formula & symmetry & system & functional & remark & result \\
\hline
[WO(C$_2$O$_4$)(OH)(H$_2$O)$_2$](aq) & - & distorted octahedral, doublet, ligand bound by 2 carboxyl O; ligand, in any protonation state: oxalate & B3LYP-D4/C-PCM with no outer waters & - & length of the O–H bond to the most positive H atom 0.974 Å; ZPE 242.5 kJ/mol; number of atoms coordinated to W 6 \\
the reaction RuCl4* → RuCl3* + Cl* on Ru(0001) precovered with 4.9 C2H5 per nm² & - & 1.02 nm² cell & r²SCAN+rVV10//rev-vdW-DF2 & the same calculation in rev-vdW-DF2 missed its lab check on clean surfaces' barriers; the layer rearranges into a higher form than its reference, and a lower one may exist; the layer has a lower arrangement that the search missed; the barrier may be too high, as the path starts above the reactants' lowest state; the search may have missed a lower arrangement of the layer; may be bound too weakly, as this method favours another spin & forward barrier E$_a$,fwd, referenced to the adsorbed reactant 1.10 eV \\
N replacing O near the interface of an amorphous SiO$_2$ layer on amorphous InGaZnO$_4$ & - & interface 1, depth 0.3 Å into a-SiO$_2$, CN(In) = 1, CN(Si) = 1, CN(Zn) = 1 & TASK & one site in one model; a metastable level in HSE06; includes a wider rearrangement of the stack; the same calculation in HSE06 missed its lab check & (+1/0) charge transition level above the VBM of amorphous InGaZnO$_4$ 0.57 eV \\
excess P atom in non-crystalline W$_{50}$Si$_{20}$N$_{30}$ & - & initial guess: largest voids, structure relaxed, mean across sites & PBEsol on r²SCAN geometries & not checked against measurements; a learned potential made the glass & solution energy referenced to bulk P -0.17 eV \\
diffusion of the pair of substitutional S and a vacancy on Ru sites along the Σ9 (221)[1-10] symmetric tilt grain boundary in CsCl-type RuAl & - & - & r2SCAN & not checked against measurements; a path might leave an antisite behind & E$_m$ along [1-10] 1.99 eV; E$_m$ along [11-4] 3.22 eV \\
monoclinic ZrO$_2$ & - & substitutional Mn impurity at the Zr site, N↑ − N↓ equivalent to 3 μB at q = 0 and 4 μB at q = -1 & HSE06 & from an extrapolated curve; such barriers missed their lab check, and real ones can be far lower & classical electron-capture energy barrier from the crossing of the configuration-coordinate curves, initial charge 0 0.83 eV \\
wurtzite ZnO & P63mc & Ag on Zn's site next to a vacancy of Zn, charge -2, spin 1/2, about Cs symmetry, nucleus: O with 2 Zn at 1.89 Å and 1 Ag at 1.97 Å, 1.97 Å from the atom with the most spin & r²SCAN on HSE06 geometries & in a test radical the isotropic part was over 25% off the all-electron value & a$_{iso}$(¹⁷O) -36.8 MHz; A$_{dip}$(¹⁷O) (A∥ = A$_{iso}$ + 2A_dip) -39.4 MHz \\
SiH$_3$F* → SiH$_3$* + F* on Si-terminated HfSi(210) (b < c < a) & - & - & harmonic transition-state theory on RPBE//rev-vdW-DF2 & - & log10(k$_f$/s⁻¹) at 200 °C 6.4; log10(k$_f$/s⁻¹) at 300 °C 7.5; log10(k$_f$/s⁻¹) at 400 °C 8.3; log10 of the reverse reaction rate per site in s⁻¹ at unit coverages and 300 °C 4.6; log10 of the reaction probability per gas-surface collision at 300 °C -2.9 \\